Relaxed structures from a DFT study of Ni on Zr's site at the coherent twin boundary through the cations on (111) in ZrN (Fm-3m)

They can include metastable forms and reference structures, such as a clean host or a free molecule. Learned potentials proposed many of the starting structures, and made any amorphous part.

A guest at one site (N126NiZr125), relaxed in r2SCAN:
252
Lattice="9.7285 0 0 -4.8643 8.4252 0 0 0 37.2119" pbc="T T T"
Zr 1.621 0.937 1.262
Zr 4.864 0.94 1.27
Zr 8.107 0.94 1.27
Zr -0.003 3.743 1.27
Zr 3.246 3.743 1.27
Zr 6.486 3.745 1.271
Zr -1.625 6.552 1.27
Zr 1.621 6.553 1.265
Zr 4.868 6.552 1.27
N 0.002 1.872 2.587
N 3.241 1.872 2.587
N 6.486 1.868 2.582
N -1.617 4.684 2.582
N 1.621 4.681 2.575
N 4.86 4.684 2.582
N -3.243 7.491 2.587
N -0.001 7.49 2.575
N 3.243 7.49 2.575
Zr 3.244 0 3.905
Zr 9.727 0 3.905
Zr 1.621 2.811 3.905
Zr 4.874 2.815 3.904
Zr 8.097 2.815 3.904
Zr 0.006 5.621 3.905
Zr 3.237 5.621 3.905
Zr 6.486 5.606 3.904
Zr 1.621 8.419 3.905
N 1.621 0.937 5.232
N 1.621 6.553 5.246
N 4.855 0.945 5.257
N 8.116 0.945 5.257
N -0.003 3.733 5.257
N 3.245 3.733 5.257
N 6.486 3.745 5.264
N -1.633 6.557 5.257
N 4.876 6.557 5.257
Zr 1.621 4.698 6.543
Zr 0.014 7.481 6.543
Zr 3.228 7.481 6.543
Zr 0.005 1.87 6.573
Zr 3.237 1.87 6.573
Zr 6.486 1.871 6.563
Zr -1.62 4.682 6.563
Zr 4.863 4.682 6.563
Zr -3.243 7.496 6.573
N 6.486 0.002 7.849
N 1.621 2.874 7.843
N -0.001 5.617 7.849
N 3.244 5.617 7.849
N -1.565 8.393 7.843
N 4.808 8.393 7.843
N -1.6 2.797 7.855
N 4.843 2.797 7.855
N -3.243 5.642 7.855
Ni 1.621 0.937 8.454
Zr 6.486 3.745 9.245
Zr 4.847 0.904 9.261
Zr 8.125 0.904 9.261
Zr 0.037 3.746 9.261
Zr 3.206 3.746 9.261
Zr -1.602 6.585 9.261
Zr 1.621 6.553 9.251
Zr 4.845 6.585 9.261
N 6.486 0.003 10.647
N -1.602 2.798 10.636
N 4.845 2.798 10.636
N -3.243 5.64 10.636
N -0.002 5.616 10.647
N 3.245 5.616 10.647
N 1.621 2.895 10.709
N -1.547 8.383 10.709
N 4.79 8.383 10.709
Zr 0.035 1.853 11.879
Zr 3.208 1.853 11.879
Zr 6.486 1.873 11.931
Zr -1.622 4.681 11.931
Zr 4.865 4.681 11.931
Zr -3.243 7.53 11.879
Zr 1.621 4.714 11.965
Zr 0.028 7.473 11.965
Zr 3.215 7.473 11.965
N 1.621 0.937 13.234
N 4.857 0.944 13.241
N 8.114 0.944 13.241
N -0.003 3.735 13.241
N 3.246 3.735 13.241
N 6.486 3.745 13.235
N -1.632 6.556 13.241
N 4.874 6.556 13.241
N 1.621 6.553 13.293
Zr 0.004 0.003 14.579
Zr 3.239 0.003 14.579
Zr 1.621 2.805 14.579
Zr 4.871 2.813 14.583
Zr 8.101 2.813 14.583
Zr 0.006 5.621 14.599
Zr 3.236 5.621 14.599
Zr 6.486 5.61 14.583
Zr 1.621 8.418 14.599
N 0.003 1.871 15.901
N 3.24 1.871 15.901
N 6.486 1.874 15.908
N -1.622 4.681 15.908
N 1.621 4.674 15.915
N 4.865 4.681 15.908
N -3.243 7.493 15.901
N -0.006 7.493 15.915
N 3.249 7.493 15.915
Zr 1.621 0.937 17.225
Zr 4.864 0.941 17.222
Zr 8.107 0.941 17.222
Zr -0.003 3.743 17.222
Zr 3.246 3.743 17.222
Zr 6.486 3.745 17.228
Zr -1.625 6.552 17.222
Zr 1.621 6.553 17.236
Zr 4.868 6.552 17.222
N 3.244 0 18.549
N 9.727 0 18.549
N 1.621 2.81 18.549
N 6.486 0.002 18.551
N -1.621 2.808 18.554
N 4.863 2.808 18.554
N -3.243 5.618 18.554
N -0.001 5.617 18.551
N 3.244 5.617 18.551
Zr 0 1.872 19.878
Zr 3.242 1.872 19.878
Zr 6.486 1.871 19.877
Zr -1.62 4.682 19.877
Zr 1.621 4.68 19.882
Zr 4.862 4.682 19.877
Zr -3.243 7.49 19.878
Zr -0.001 7.49 19.882
Zr 3.244 7.49 19.882
N 1.621 0.937 21.192
N 4.864 0.938 21.191
N 8.107 0.938 21.191
N -0.001 3.744 21.191
N 3.244 3.744 21.191
N 6.486 3.745 21.189
N -1.623 6.553 21.191
N 1.621 6.553 21.19
N 4.865 6.553 21.191
Zr -0.001 0 22.51
Zr 3.243 0 22.51
Zr 6.486 0 22.511
Zr -1.621 2.809 22.511
Zr 1.621 2.81 22.51
Zr 4.864 2.809 22.511
Zr -3.243 5.618 22.511
Zr 0 5.618 22.511
Zr 3.242 5.618 22.511
N 0.001 1.872 23.864
N 3.241 1.872 23.864
N 6.486 1.872 23.862
N -1.621 4.681 23.862
N 1.621 4.68 23.865
N 4.864 4.681 23.862
N -3.243 7.491 23.864
N -0.001 7.49 23.865
N 3.244 7.49 23.865
Zr 1.621 0.937 25.172
Zr 4.865 0.937 25.172
Zr 8.106 0.937 25.172
Zr -0.001 3.746 25.172
Zr 3.244 3.746 25.172
Zr 6.486 3.745 25.168
Zr -1.622 6.552 25.172
Zr 1.621 6.553 25.171
Zr 4.864 6.552 25.172
N 0 0 26.449
N 3.243 0 26.449
N -1.622 2.809 26.45
N 1.621 2.809 26.449
N 4.865 2.809 26.45
N -3.243 5.616 26.45
N 6.486 0 26.45
N 0 5.617 26.45
N 3.243 5.617 26.45
Zr 0 1.873 27.852
Zr 3.243 1.873 27.852
Zr 6.486 1.873 27.851
Zr -1.621 4.681 27.851
Zr 1.621 4.682 27.851
Zr 4.864 4.681 27.851
Zr -3.243 7.489 27.852
Zr 0.001 7.489 27.851
Zr 3.242 7.489 27.851
N -0.001 0 29.254
N 3.243 0 29.254
N 6.486 0 29.253
N -1.622 2.809 29.253
N 1.621 2.81 29.254
N 4.865 2.809 29.253
N -3.243 5.616 29.253
N 0 5.618 29.253
N 3.242 5.618 29.253
Zr 1.621 0.937 30.53
Zr 4.865 0.937 30.533
Zr 8.106 0.937 30.533
Zr -0.001 3.746 30.533
Zr 3.244 3.746 30.533
Zr 6.486 3.745 30.536
Zr -1.621 6.552 30.533
Zr 1.621 6.553 30.537
Zr 4.864 6.552 30.533
N 0.002 1.871 31.842
N 3.24 1.871 31.842
N 6.486 1.872 31.841
N -1.621 4.682 31.841
N 1.621 4.679 31.84
N 4.863 4.682 31.841
N -3.243 7.492 31.842
N -0.002 7.491 31.84
N 3.245 7.491 31.84
Zr 6.486 -0.001 33.191
Zr -1.623 2.81 33.191
Zr 1.621 2.812 33.193
Zr 4.866 2.81 33.191
Zr -3.243 5.616 33.191
Zr 0.001 5.618 33.191
Zr 3.242 5.618 33.191
Zr -1.619 8.424 33.193
Zr 4.861 8.424 33.193
N 1.621 0.937 34.508
N 4.863 0.938 34.513
N 8.108 0.938 34.513
N -0.001 3.744 34.513
N 3.244 3.744 34.513
N 6.486 3.745 34.516
N -1.623 6.553 34.513
N 1.621 6.553 34.514
N 4.866 6.553 34.513
Zr 0.002 1.872 35.827
Zr 3.241 1.872 35.827
Zr 6.486 1.871 35.825
Zr -1.62 4.682 35.825
Zr 1.621 4.681 35.824
Zr 4.862 4.682 35.825
Zr -3.243 7.492 35.827
Zr -0.001 7.49 35.824
Zr 3.243 7.49 35.824
N 6.486 0 37.156
N -1.623 2.809 37.151
N 1.621 2.812 37.155
N 4.865 2.809 37.151
N -3.243 5.616 37.151
N 0 5.617 37.156
N 3.243 5.617 37.156
N -1.619 8.424 37.155
N 4.862 8.424 37.155

A guest at one site (N126NiZr125), relaxed in r2SCAN:
252
Lattice="9.7285 0 0 -4.8643 8.4252 0 0 0 37.2119" pbc="T T T"
Zr 1.617 0.936 1.277
Zr 4.868 0.936 1.277
Zr 8.107 0.925 1.264
Zr -0.008 3.74 1.272
Zr 3.243 3.74 1.285
Zr 6.494 3.74 1.272
Zr -1.621 6.525 1.262
Zr 1.63 6.551 1.273
Zr 4.856 6.551 1.273
N 0.016 1.876 2.607
N 3.243 1.857 2.597
N 6.469 1.876 2.607
N 1.621 4.648 2.603
N 4.865 4.648 2.603
N -1.621 4.671 2.611
N -3.23 7.485 2.591
N -0.013 7.485 2.591
N 3.243 7.511 2.573
Zr 8.107 2.789 3.91
Zr 0.017 5.607 3.908
Zr 6.468 5.607 3.908
Zr 3.243 5.656 3.867
Zr -1.621 8.404 3.893
Zr 1.638 8.402 3.88
Zr 4.848 8.402 3.88
Zr 1.669 2.791 3.968
Zr 4.817 2.791 3.968
N 1.519 0.906 5.205
N 4.967 0.906 5.205
N 3.243 3.863 5.209
N 8.107 0.938 5.263
N 0.004 3.733 5.267
N 6.482 3.733 5.267
N -1.621 6.514 5.25
N 1.617 6.548 5.261
N 4.868 6.548 5.261
Ni 3.243 1.194 6.101
Zr 3.243 7.489 6.547
Zr 0.059 1.889 6.607
Zr 6.427 1.889 6.607
Zr 1.655 4.623 6.586
Zr 4.83 4.623 6.586
Zr -1.621 4.677 6.593
Zr -3.223 7.513 6.584
Zr -0.02 7.513 6.584
N 0.009 0.005 7.841
N 6.477 0.005 7.841
N 8.107 2.796 7.838
N 0.01 5.629 7.836
N 3.243 5.615 7.849
N 6.475 5.629 7.836
N 1.563 2.857 7.888
N 4.923 2.857 7.888
N -1.621 8.415 7.864
Zr 8.107 0.932 9.242
Zr 1.644 0.963 9.218
Zr 4.841 0.963 9.218
Zr 3.243 3.727 9.215
Zr 1.628 6.565 9.243
Zr 4.857 6.565 9.243
Zr -0.02 3.768 9.27
Zr 6.505 3.768 9.27
Zr -1.621 6.548 9.259
N 0.004 0.011 10.649
N 3.243 0.002 10.642
N 6.482 0.011 10.649
N -1.621 2.811 10.653
N 1.614 2.822 10.652
N 4.871 2.822 10.652
N -3.244 5.631 10.651
N 0.001 5.631 10.651
N 3.243 5.622 10.651
Zr 0 1.876 11.911
Zr 3.243 1.878 11.915
Zr 6.485 1.876 11.911
Zr -1.621 4.69 11.945
Zr 1.625 4.691 11.911
Zr 4.861 4.691 11.911
Zr -3.245 7.501 11.91
Zr 0.002 7.501 11.91
Zr 3.243 7.498 11.93
N 1.622 0.945 13.232
N 4.864 0.945 13.232
N 8.107 0.946 13.232
N 0.004 3.75 13.231
N 6.481 3.75 13.231
N 3.243 3.752 13.23
N -1.621 6.567 13.229
N 1.62 6.56 13.231
N 4.866 6.56 13.231
Zr 0.002 0.008 14.587
Zr 3.243 0.003 14.584
Zr 6.484 0.008 14.587
Zr -1.621 2.811 14.589
Zr 1.618 2.818 14.585
Zr 4.868 2.818 14.585
Zr -3.246 5.627 14.588
Zr 0.003 5.627 14.588
Zr 3.243 5.623 14.587
N 0.001 1.878 15.905
N 3.243 1.879 15.899
N 6.485 1.878 15.905
N -1.621 4.687 15.902
N 1.622 4.686 15.904
N 4.863 4.686 15.904
N -3.242 7.497 15.905
N -0.001 7.497 15.905
N 3.243 7.496 15.902
Zr 1.621 0.942 17.216
Zr 4.864 0.942 17.216
Zr 8.107 0.944 17.216
Zr 0.001 3.75 17.216
Zr 3.243 3.75 17.217
Zr 6.485 3.75 17.216
Zr -1.621 6.559 17.216
Zr 1.62 6.558 17.215
Zr 4.866 6.558 17.215
N -0.001 0.004 18.546
N 3.243 0.005 18.546
N 6.486 0.004 18.546
N -1.621 2.814 18.546
N 1.621 2.813 18.547
N 4.864 2.813 18.547
N -3.242 5.622 18.547
N -0.001 5.622 18.547
N 3.243 5.623 18.546
Zr 0 1.876 19.876
Zr 3.243 1.877 19.873
Zr 6.486 1.876 19.876
Zr -1.621 4.685 19.874
Zr 1.622 4.685 19.876
Zr 4.864 4.685 19.876
Zr -3.243 7.494 19.876
Zr 0 7.494 19.876
Zr 3.243 7.493 19.875
N 1.622 0.94 21.188
N 4.864 0.94 21.188
N 8.107 0.94 21.188
N 0 3.749 21.187
N 3.243 3.748 21.188
N 6.486 3.749 21.187
N -1.621 6.556 21.187
N 1.621 6.557 21.188
N 4.864 6.557 21.188
Zr -0.001 0.002 22.509
Zr 3.243 0.004 22.509
Zr 6.487 0.002 22.509
Zr -1.621 2.813 22.509
Zr 1.622 2.811 22.509
Zr 4.864 2.811 22.509
Zr -3.242 5.619 22.509
Zr -0.001 5.619 22.509
Zr 3.243 5.621 22.508
N 0.001 1.874 23.861
N 3.243 1.875 23.862
N 6.485 1.874 23.861
N -1.621 4.683 23.861
N 1.622 4.683 23.861
N 4.863 4.683 23.861
N -3.243 7.493 23.861
N 0 7.493 23.861
N 3.243 7.491 23.862
Zr 1.622 0.938 25.17
Zr 4.864 0.938 25.17
Zr 8.107 0.938 25.168
Zr -0.001 3.747 25.168
Zr 3.243 3.746 25.17
Zr 6.487 3.747 25.168
Zr -1.621 6.553 25.167
Zr 1.621 6.555 25.168
Zr 4.864 6.555 25.168
N 3.243 5.619 26.449
N 0 0.001 26.45
N 3.243 0.001 26.45
N 6.486 0.001 26.45
N -1.621 2.81 26.451
N 1.621 2.81 26.451
N 4.865 2.81 26.451
N -3.243 5.618 26.452
N 0 5.618 26.452
Zr 0 1.872 27.853
Zr 3.243 1.872 27.853
Zr 6.486 1.872 27.853
Zr -1.621 4.681 27.855
Zr 1.622 4.68 27.853
Zr 4.864 4.68 27.853
Zr -3.243 7.489 27.853
Zr 0 7.489 27.853
Zr 3.243 7.489 27.854
N 3.243 0 29.256
N 1.623 2.807 29.257
N 4.863 2.807 29.257
N 8.107 2.806 29.256
N 0.001 5.616 29.257
N 3.243 5.616 29.251
N 6.484 5.616 29.257
N -4.864 8.424 29.255
N 1.621 8.424 29.255
Zr 1.619 0.933 30.533
Zr 4.866 0.933 30.533
Zr 8.107 0.934 30.532
Zr 0.001 3.742 30.529
Zr 3.243 3.747 30.534
Zr 6.485 3.742 30.529
Zr -1.621 6.552 30.53
Zr 1.624 6.551 30.533
Zr 4.862 6.551 30.533
N 0 1.874 31.843
N 3.243 1.867 31.839
N 6.485 1.874 31.843
N -1.621 4.676 31.845
N 1.618 4.675 31.844
N 4.868 4.675 31.844
N -3.237 7.487 31.842
N -0.006 7.487 31.842
N 3.243 7.488 31.845
Zr 3.243 0 33.202
Zr 1.625 2.804 33.199
Zr 4.861 2.804 33.199
Zr 8.107 2.8 33.201
Zr 0.006 5.618 33.198
Zr 3.243 5.614 33.196
Zr 6.48 5.618 33.198
Zr 1.62 8.42 33.194
Zr 4.866 8.42 33.194
N 1.616 0.932 34.515
N 4.87 0.932 34.515
N 8.107 0.935 34.516
N -0.002 3.742 34.51
N 3.243 3.747 34.518
N 6.487 3.742 34.51
N -1.621 6.546 34.512
N 1.622 6.547 34.52
N 4.864 6.547 34.52
Zr 0.001 1.873 35.833
Zr 3.243 1.867 35.827
Zr 6.484 1.873 35.833
Zr -1.621 4.675 35.831
Zr 1.616 4.672 35.833
Zr 4.87 4.672 35.833
Zr -3.238 7.484 35.829
Zr -0.005 7.484 35.829
Zr 3.243 7.488 35.814
N 3.243 5.609 37.145
N -4.862 8.42 37.148
N 1.619 8.42 37.148
N 1.626 2.804 37.165
N 4.859 2.804 37.165
N 8.107 2.8 37.157
N 0.007 5.614 37.155
N 6.479 5.614 37.155
N -1.621 8.42 37.166

A guest at one site (N126NiZr125), relaxed in r2SCAN:
252
Lattice="9.7285 0 0 -4.8643 8.4252 0 0 0 37.2119" pbc="T T T"
Zr -0.011 3.796 1.228
Zr -1.598 6.54 1.244
Zr 1.571 6.538 1.228
Zr 1.585 0.936 1.322
Zr 4.857 0.933 1.271
Zr 8.126 0.926 1.322
Zr 3.24 3.747 1.281
Zr 6.486 3.753 1.271
Zr 4.847 6.586 1.322
N -0.015 1.944 2.53
N 3.174 7.467 2.53
N 3.242 1.868 2.597
N 6.48 1.876 2.588
N -1.635 4.674 2.603
N 1.635 4.673 2.593
N 4.868 4.685 2.597
N -3.228 7.481 2.558
N -0.001 7.505 2.603
Zr -1.585 2.754 3.892
Zr 1.579 2.77 3.88
Zr 4.864 2.809 3.915
Zr -3.248 5.634 3.895
Zr 0.012 5.611 3.884
Zr 3.256 5.674 3.88
Zr -1.638 8.422 3.895
Zr 1.687 8.421 3.892
Ni -4.257 8.075 4.341
N 4.869 0.936 5.25
N 0.005 3.741 5.244
N 3.249 3.741 5.243
N 6.488 3.742 5.25
N 1.628 6.551 5.244
N 1.698 0.992 5.278
N 8.015 0.99 5.275
N -1.59 6.536 5.26
N 4.854 6.459 5.278
Zr -0.005 1.834 6.506
Zr 3.274 7.513 6.506
Zr 3.25 1.869 6.607
Zr 6.473 1.88 6.618
Zr -1.609 4.663 6.561
Zr 1.634 4.674 6.556
Zr 4.871 4.677 6.607
Zr -3.225 7.48 6.584
Zr 0.022 7.488 6.561
N -1.601 2.793 7.83
N 1.613 2.797 7.826
N 4.854 2.815 7.846
N -3.233 5.619 7.837
N 0.011 5.611 7.828
N 3.249 5.63 7.826
N -4.854 8.42 7.834
N -1.618 8.416 7.837
N 1.645 8.416 7.83
Zr 1.624 0.936 9.239
Zr 4.87 0.928 9.243
Zr 8.117 0.931 9.233
Zr 0.008 3.74 9.233
Zr 3.243 3.745 9.244
Zr 6.497 3.745 9.243
Zr -1.607 6.545 9.242
Zr 1.63 6.549 9.233
Zr 4.866 6.552 9.239
N 6.492 0 10.64
N -1.618 2.803 10.64
N 1.628 2.804 10.64
N 4.87 2.806 10.644
N -3.239 5.614 10.643
N 0.006 5.614 10.639
N 3.25 5.614 10.64
N -4.858 8.422 10.642
N -1.617 8.424 10.643
Zr 0.005 1.871 11.926
Zr 3.247 1.87 11.932
Zr 6.492 1.869 11.932
Zr -1.614 4.678 11.931
Zr 1.625 4.679 11.926
Zr 4.869 4.679 11.932
Zr -3.237 7.486 11.924
Zr 0.006 7.485 11.931
Zr 3.247 7.486 11.926
N 1.625 0.933 13.233
N 4.868 0.934 13.23
N 8.113 0.933 13.232
N 0.005 3.742 13.231
N 3.246 3.743 13.232
N 6.49 3.743 13.23
N -1.618 6.551 13.231
N 1.627 6.551 13.231
N 4.87 6.552 13.233
Zr -1.618 2.807 14.583
Zr 1.624 2.808 14.583
Zr 4.869 2.806 14.583
Zr -3.238 5.615 14.583
Zr 0.004 5.615 14.583
Zr 3.245 5.615 14.583
Zr -4.861 8.424 14.584
Zr -1.617 8.423 14.583
Zr 1.624 8.424 14.583
N 0.003 1.872 15.906
N 3.245 1.871 15.906
N 6.489 1.871 15.907
N -1.618 4.68 15.907
N 1.624 4.68 15.908
N 4.867 4.68 15.906
N -3.24 7.488 15.906
N 0.003 7.487 15.907
N 3.245 7.488 15.906
Zr 1.624 0.935 17.219
Zr 4.866 0.936 17.219
Zr 8.109 0.935 17.219
Zr 0.002 3.743 17.219
Zr 3.245 3.744 17.219
Zr 6.488 3.744 17.219
Zr -1.62 6.552 17.22
Zr 1.624 6.553 17.219
Zr 4.867 6.552 17.219
N 0.002 0 18.548
N 3.245 0 18.548
N 6.487 0 18.548
N -1.62 2.808 18.548
N 1.623 2.808 18.548
N 4.866 2.808 18.548
N -3.241 5.616 18.548
N 0.002 5.616 18.546
N 3.244 5.616 18.548
Zr 0.001 1.873 19.876
Zr 3.243 1.872 19.876
Zr 6.487 1.872 19.876
Zr -1.62 4.681 19.876
Zr 1.621 4.681 19.876
Zr 4.865 4.681 19.876
Zr -3.242 7.489 19.876
Zr 0.001 7.488 19.876
Zr 3.243 7.489 19.876
N 1.621 0.936 21.189
N 4.864 0.937 21.188
N 8.108 0.936 21.189
N 0 3.745 21.19
N 3.243 3.745 21.188
N 6.486 3.745 21.188
N -1.622 6.554 21.19
N 1.622 6.554 21.19
N 4.865 6.554 21.189
Zr -0.001 0.001 22.513
Zr 3.243 0.002 22.512
Zr 6.485 0.002 22.512
Zr 1.622 2.809 22.512
Zr 4.864 2.809 22.513
Zr 8.105 2.809 22.512
Zr -0.001 5.618 22.511
Zr 3.243 5.617 22.512
Zr 6.485 5.617 22.512
N -0.001 1.874 23.863
N 3.24 1.873 23.863
N 6.485 1.873 23.864
N -1.622 4.682 23.863
N 1.62 4.682 23.862
N 4.863 4.683 23.863
N -3.244 7.49 23.862
N -0.001 7.49 23.863
N 3.241 7.49 23.863
Zr 1.62 0.938 25.17
Zr 4.862 0.939 25.168
Zr 8.105 0.938 25.169
Zr -0.002 3.747 25.169
Zr 3.242 3.746 25.169
Zr 6.483 3.746 25.168
Zr -1.623 6.555 25.169
Zr 1.619 6.555 25.169
Zr 4.862 6.554 25.17
N 3.24 0.002 26.453
N 6.483 0.002 26.452
N 9.726 0.002 26.451
N -1.623 2.81 26.452
N 1.618 2.811 26.452
N 4.862 2.811 26.454
N -3.245 5.62 26.453
N -0.003 5.619 26.454
N 3.239 5.62 26.452
Zr -0.004 1.875 27.855
Zr 3.239 1.875 27.855
Zr 6.481 1.875 27.855
Zr -1.626 4.683 27.855
Zr 1.618 4.683 27.855
Zr 4.86 4.683 27.855
Zr -3.247 7.492 27.855
Zr -0.004 7.493 27.855
Zr 3.239 7.492 27.855
N 3.237 0.005 29.258
N 6.482 0.005 29.257
N 9.723 0.004 29.255
N 1.617 2.81 29.258
N 4.859 2.812 29.26
N 8.101 2.81 29.257
N -0.005 5.62 29.26
N 3.24 5.62 29.258
N 6.479 5.62 29.258
Zr 1.615 0.939 30.534
Zr 4.858 0.938 30.535
Zr 8.102 0.939 30.533
Zr -0.006 3.748 30.528
Zr 3.236 3.749 30.533
Zr 6.482 3.75 30.535
Zr -1.627 6.557 30.528
Zr 1.616 6.557 30.528
Zr 4.859 6.558 30.534
N -0.006 1.88 31.844
N 3.238 1.878 31.841
N 6.478 1.877 31.84
N -1.63 4.684 31.845
N 1.617 4.684 31.844
N 4.858 4.682 31.841
N -3.245 7.491 31.843
N -0.007 7.496 31.845
N 3.233 7.491 31.844
Zr 3.232 0.01 33.2
Zr 6.483 0.009 33.2
Zr 9.722 0.004 33.204
Zr 1.618 2.808 33.201
Zr 4.856 2.813 33.199
Zr 8.098 2.807 33.2
Zr -0.007 5.621 33.187
Zr 3.242 5.621 33.201
Zr 6.472 5.622 33.2
N 1.613 0.939 34.524
N 4.858 0.938 34.512
N 8.099 0.941 34.523
N -0.008 3.747 34.51
N 6.481 3.75 34.512
N 3.232 3.751 34.516
N -1.633 6.56 34.51
N 1.616 6.559 34.51
N 4.858 6.56 34.524
Zr -0.009 1.878 35.827
Zr 3.238 1.878 35.829
Zr 6.475 1.879 35.832
Zr -1.627 4.689 35.824
Zr 1.61 4.688 35.824
Zr 4.857 4.683 35.829
Zr -3.25 7.494 35.837
Zr -0.01 7.491 35.824
Zr 3.234 7.495 35.827
N -0.018 5.628 37.104
N 3.222 0.011 37.168
N 6.492 0.009 37.16
N 9.72 0.005 37.166
N 1.613 2.8 37.164
N 4.858 2.813 37.165
N 8.102 2.799 37.16
N 3.246 5.629 37.164
N 6.466 5.63 37.168
